DFT results

DFT-PBEsol gives Ga4BP5 [R3m] a volume of 18.4 Å³/atom.
DFT (r2SCAN) predicts that PtCoCu2 [I-4m2] has a volume of 12.5 Å³/atom.
r2SCAN+rVV10 predicts that Mo2O2I7Cl [P1] has a volume of 29.8 Å³/atom.
hybrid DFT (HSE06) gives NaCaTlSn [F-43m] a volume of 28.1 Å³/atom.
DFT-PBEsol predicts that a neutral Sb-on-Pd antisite (site 1 of 4) in Cr2Pd9Sb [P4/mmm] (supercell of 24 atoms) (remark: doubtful) has a net spin moment of the cell of 12.19 μB.
SOGGA11 gives Sn-site Rh in SnS2 [I41/amd] (1 in every 8 substituted) a net spin moment of the cell of 0.999 μB and a largest spin moment on one atom of 0.296 μB.
PBEsol+SOC predicts that NaLi3NpO5 [Cm] has a net magnetic moment of 0.08 μB/atom.
DFT-PBEsol predicts that the (110) facet of CoAgAl2 [Fm-3m] (film 4.2 angstroms in thickness) has a work function of 4.46 eV.
hybrid DFT (HSE06) predicts that Ga substituting for Si in ZnIn2SiO6 [R-3] (1 in 4) has a calculated widest gap near the Fermi level of 3.211 eV and a calculated gap between filled and empty levels of 0.000 eV.
r2SCAN+SOC predicts that the (110) facet of PtAu4Ag [Cmc21] (film 8.4 angstroms in thickness) (remark: doubtful) has a density of states within about 0.2 eV of the Fermi level of 0.445 states/eV per atom.
r2SCAN+rVV10 gives the (11-20) facet of Sn2AsTe [R3m] (film 6.1 angstroms in thickness) a density of states within about 0.2 eV of the Fermi level of 0.347 states/eV per atom.
DFT (r2SCAN) predicts that In4Ga3AlN8 [Cmm2] has a lattice constant a of 6.683 Å, a lattice constant b of 6.688 Å and a lattice constant c of 9.462 Å.
WC predicts that the (10-10) surface of Au5Cu [P-62m] (4.2 Å film) (remark: doubtful) has a work function of 5.37 eV.
SCAN predicts that Ga-site Ge (site 2 of 2) in Ga3Al5As8 [Pmm2] (1 in every 6 substituted) has a calculated widest gap near the Fermi level of 1.041 eV and a calculated gap between filled and empty levels of 0.000 eV.
DFT (r2SCAN) predicts that a neutral Ir-on-Te antisite (site 2 of 2) in La8Ir3Te4Se [R-3m] (32-atom cell) has a density of states within about 0.4 eV of the Fermi level of 0.700 states/eV per atom.
PET-OMat-S (machine-learned potential) gives Sb-site Sn in Sr2ScSbO6 [C2/m] (1 in every 4 substituted) a substitution energy of 0.95 eV.
DFT (LDA) gives Ga4As3Bi [P-43m] a calculated gap between filled and empty levels of 0.000 eV.
hybrid DFT (HSE06) gives a neutral Mo vacancy in WMoGe2Si2 [P4/mmm] (24 atoms per supercell, pure elements as reference) (remark: doubtful: it includes the strain energy of another functional's geometry) a formation energy of 3.35 eV.
DFT-PBEsol gives a neutral Br vacancy (site 2 of 2) in K4HClBr2 [P2/m] (32 atoms per supercell, pure elements as reference) a formation energy of 4.15 eV.
hybrid DFT (HSE06) predicts that the (10-10) surface of LaScNi2Sn2 [P-3m1] (3.8 Å film) has a density of states within about 0.2 eV of the Fermi level of 1.129 states/eV per atom.
DFT (LDA) gives Si-site vanadium in orthorhombic MgSiN2 (1 in every 8 substituted) a net spin moment of the cell of 1 μB and a largest spin moment on one atom of 0.885 μB.
DFT (r2SCAN) gives the (100) facet of BeAg2SnS4 [I-4] (film 5.6 angstroms in thickness) a calculated smallest direct gap of 2.398 eV.
WC gives O-site H (next to 1 Au and 2 Mn) in MnAuO3 [P-1] (1 in every 18 substituted) (remark: not the ground state) a net spin moment of the cell of 25 μB and a largest spin moment on one atom of 4.301 μB.
r2SCAN+rVV10 gives the (010) surface of Sr2FeNbO6 [P21/c] (8.3 Å film) (remark: not the ground state) a surface energy of 1.46 J/m2.
DFT (r2SCAN) predicts that S-site P (site 8 of 8) in Cd3HgS4 [P1] (1 in every 16 substituted) has a lattice constant a of 4.133 Å, a lattice constant b of 7.986 Å, a lattice constant c of 13.02 Å, a mean distance from the doped site to its 4 nearest neighbours of 2.496 Å and a change in volume per atom of -0.069 %.
DFT (r2SCAN) gives Nb4Cr4Sn [Imm2] a mean distance from Cr to its 14 nearest neighbours of 2.870 Å.
DFT-PBEsol gives the (110) surface of B4CO4 [I-4] (8.1 Å film) a surface energy of 1.27 J/m2.
DFT (r2SCAN) predicts that a neutral H vacancy (14-fold site) in Sr7H12Br2 [P-6] (63-atom cell) has a net spin moment of the cell of 1 μB and a largest spin moment on one atom of 0.028 μB.
HSE12s gives the (110) surface of Ag9Cu [Pmmm] (9.3 Å film) (remark: doubtful: it includes the strain energy of another functional's geometry) a surface energy of 0.78 J/m2.
WC gives the (010) facet of Pb5SSe2Te2 [Immm] (film 9.3 angstroms in thickness) a calculated smallest direct gap of 0.653 eV.
DFT (LDA) predicts that a neutral Zn vacancy (site 4 of 4) in HgZn2Te3 [Pm] (24 atoms per supercell, pure elements as reference) has a formation energy of 1.93 eV.
MACE-MPA-0 (machine-learned potential) gives BaPd8P2 [C2/m] a lowest optical phonon at the zone centre (negative if imaginary) of 59.87 cm⁻¹.